{"compound": "tetragonal MgCdZn2Te4", "space_group": "No. 111", "method": "evGW0@r²SCAN", "computed bandgap energy [eV]": 2.50}